DFT results

atomic Cl on the Al-terminated θ-CuAl2(001) surface, 1.4 × 10¹⁴ Cl atoms/cm², lowest-energy position
functional: rev-vdW-DF2
imaginary vibrational frequency of Cl in the fixed host (lowest of three modes): 49 cm⁻¹
second lowest of the three Cl normal-mode frequencies in a rigid host: 59 cm-1
vibrational wavenumber of Cl in the frozen host (highest of its three modes): 281 cm-1